With r²SCAN with HSE06 band edges, we obtain for interstitial Cu in Pb2ZrTiO6 (space group R3m) (remark: further charges may be stable) a transition level above valence band (+3/+2) of 0.87 eV, a transition level below conduction band (+3/+2) of 3.02 eV, a transition level above valence band (+2/+1) of 1.89 eV, a transition level below conduction band (+2/+1) of 1.99 eV, a transition level above valence band (+1/-1) of 3.57 eV and a transition level below conduction band (+1/-1) of 0.31 eV.
Calculations on the (01-12) surface of MgB9N (space group R-3m) (ending in 4 B over 2 B) with r2SCAN yield a tensile surface stress averaged over directions of 0.7 N/m.
Calculations on a (0001)-oriented rhombohedral Y₂CoRu₃ surface (space group R-3m) (a half layer of Co termination above Y) with r2SCAN yield a tensile surface stress averaged over directions of 3.2 N/m.
Calculations on Cl on O's site in forsterite (Mg2SiO4) (space group Pnma) (site 8d at 0.16 0.53 0.28) with r²SCAN with HSE06 band edges yield a unpaired electrons (charge +1) of 0.00, a unpaired electrons (charge 0) of 1 and a unpaired electrons (charge -1) of 0.00.